First-principles data

r2SCAN+rVV10 gives K2Ga7Sn (P-4m2) a density of 5.11 g/cm3, a signed distance to the hull of all other phases (positive above) of 25 meV atom⁻¹, a cohesion energy of 2.84 eV atom⁻¹ and a density of states at the Fermi level of 0.26 per eV per atom.
r2SCAN meta-GGA gives CsSr2Ni2Ir4Ge2Si2As2 (I4/mmm) a density of 8.54 g/cm3, a signed distance to the hull of all other phases (positive above) of 53 meV atom⁻¹, a cohesion energy of 5.00 eV atom⁻¹ and a density of states at the Fermi level of 0.37 per eV per atom.
r2SCAN meta-GGA gives MoOsSi (Pnma) a density of 12.21 g/cm3, a signed distance to the hull of all other phases (positive above) of 35 meV atom⁻¹, a cohesion energy of 6.42 eV atom⁻¹ and a density of states at the Fermi level of 0.54 per eV per atom.
Experiment gives CaSiO3 (C2/c) a density of 2.9 g/cm³ (pseudowollastonite). SCAN predicts that two-layer pseudowollastonite (monocalcium silicate) (C2/c) has a density of 2.95 g/cm3.
r2SCAN meta-GGA gives Sc4CoRu3 (I4/mmm) a density of 6.95 g/cm3, a signed distance to the hull of all other phases (positive above) of 8 meV atom⁻¹, a cohesion energy of 5.47 eV atom⁻¹ and a density of states at the Fermi level of 0.65 per eV per atom.
r2SCAN+rVV10 predicts that La32PdTe23 (I-4) (without spin polarization) has a density of 7.07 g/cm3, a cohesion energy of 5.03 eV atom⁻¹ and a density of states at the Fermi level of 0.612 per eV per atom.
r2SCAN+rVV10 predicts that AuO2 (P42/mnm) has a density of 10.84 g/cm3, a signed distance to the hull of all other phases (positive above) of 214 meV atom⁻¹, a cohesion energy of 3.11 eV atom⁻¹ and a density of states at the Fermi level of 0.27 per eV per atom.
r2SCAN+rVV10 gives TlAlF6 (R-3) a density of 5.85 g/cm3, a signed distance to the hull of all other phases (positive above) of 37 meV atom⁻¹ and a cohesion energy of 4.38 eV atom⁻¹.
r2SCAN+rVV10 gives Ca3LaSb3 (R-3) a density of 4.20 g/cm3, a signed distance to the hull of all other phases (positive above) of 134 meV atom⁻¹ and a cohesion energy of 3.94 eV atom⁻¹.
r2SCAN meta-GGA gives Ba2LaReO6 (C2/m) a density of 7.27 g/cm3, a signed distance to the hull of all other phases (positive above) of 29 meV atom⁻¹ and a cohesion energy of 6.08 eV atom⁻¹.
r2SCAN meta-GGA predicts that BaLa3SbTe3 (P4/mmm) has a density of 6.01 g/cm3, a signed distance to the hull of all other phases (positive above) of 47 meV atom⁻¹, a cohesion energy of 4.71 eV atom⁻¹ and a density of states at the Fermi level of 0.41 per eV per atom.
r2SCAN meta-GGA gives Hf11N15 (C2/m) a density of 10.60 g/cm3, a signed distance to the hull of all other phases (positive above) of 96 meV atom⁻¹, a cohesion energy of 7.21 eV atom⁻¹ and a density of states at the Fermi level of 0.04 per eV per atom.
As measured, PbS (Fm-3m) has a density of 7.58 g/cm³ (galena, specific gravity) and a cohesive energy of 574.2 kJ/mol (298.15 K, atomisation enthalpy at 298 K). r2SCAN+rVV10 gives galena (PbS) (Fm-3m) a density of 7.58 g/cm3 and a cohesion energy of 3.76 eV atom⁻¹.
r2SCAN meta-GGA predicts that SrMgSi2O6 (C2/c) has a density of 3.81 g/cm3, a signed distance to the hull of all other phases (positive above) of -8 meV atom⁻¹ and a cohesion energy of 6.15 eV atom⁻¹.
r2SCAN+U predicts that MgCo3Al8O16 (P-4m2) has a density of 4.20 g/cm3 and a signed distance to the hull of all other phases (positive above) of 0 meV atom⁻¹.
Experiment gives TiO2 (phase not stated) a cohesive energy of 456 kcal/mol, or 6.59 eV per atom (total bonding energy per mole of formula units). Experiment gives TiO2 (rutile, P42/mnm) a density of 4.25 g/cm³ (synthetic). r2SCAN meta-GGA predicts that titanium(IV) oxide (P321) has a density of 4.32 g/cm3, a signed distance to the hull of all other phases (positive above) of 37 meV atom⁻¹ and a cohesion energy of 6.74 eV atom⁻¹.
r2SCAN meta-GGA predicts that KCuZnTiSe3S (P1) has a density of 3.63 g/cm3, a signed distance to the hull of all other phases (positive above) of 43 meV atom⁻¹ and a cohesion energy of 3.76 eV atom⁻¹.
r2SCAN+U gives NiFeAs4O8 (P-4b2) a density of 4.54 g/cm3 and a signed distance to the hull of all other phases (positive above) of 1 meV atom⁻¹.
r2SCAN+rVV10 gives Zn4In3GaAs4Te4 (P1) a density of 5.63 g/cm3, a signed distance to the hull of all other phases (positive above) of 41 meV atom⁻¹ and a cohesion energy of 2.91 eV atom⁻¹.
r2SCAN meta-GGA predicts that h-ditungsten trinitride has a density of 11.80 g/cm3, a signed distance to the hull of all other phases (positive above) of 376 meV atom⁻¹, a cohesion energy of 6.25 eV atom⁻¹ and a density of states at the Fermi level of 0.37 per eV per atom.
r2SCAN meta-GGA predicts that Ni8Pd (I4/mmm) has a density of 9.61 g/cm3, a signed distance to the hull of all other phases (positive above) of 23 meV atom⁻¹, a cohesion energy of 4.57 eV atom⁻¹ and a density of states at the Fermi level of 1.18 per eV per atom.
r2SCAN meta-GGA predicts that TiCo2Ni (P4/mmm) has a density of 8.06 g/cm3, a signed distance to the hull of all other phases (positive above) of 20 meV atom⁻¹, a cohesion energy of 4.97 eV atom⁻¹ and a density of states at the Fermi level of 0.53 per eV per atom.
r2SCAN meta-GGA gives Na2GeSeS2 (Cmc2_1) a density of 2.75 g/cm3, a signed distance to the hull of all other phases (positive above) of 41 meV atom⁻¹ and a cohesion energy of 3.34 eV atom⁻¹.
r2SCAN+rVV10 predicts that Yb2GeS4 (Pnma) has a density of 5.37 g/cm3 and a cohesion energy of 4.58 eV atom⁻¹.